{"compound": "gallium arsenide", "system": "pair made of a zinc dopant on a gallium site and the arsenic vacancy, charge +1, spin 1/2, about Cs symmetry, nucleus: As with 4 Ga at 2.45 to 2.47 Å, 2.46 Å from the atom with the most spin, mean of 2 alike", "method": "DFT-HSE06", "remark": "this charge is never the stable one; the isotropic part lacks core polarization; in a test radical the isotropic part was over 25% off the all-electron value", "A_iso(⁷⁵As) [MHz]": 31.0, "b(⁷⁵As) (anisotropic hf term, A∥ = a + 2b) [MHz]": 12.5}
{"compound": "pristine Ge(001)(2×1)", "system": "band of the Ge-H stretch of GeH bonded to three Ge (one mode per cell) at the reacting site after the step SiH2Cl2(g) → SiHCl2* + H* (at the two atoms of one dimer (bare Ge and bare Ge)), cell area 2.6 nm²", "method": "rev-vdW-DF2", "remark": "the product may have lower forms", "wave number (harmonic) [cm^-1]": 1949}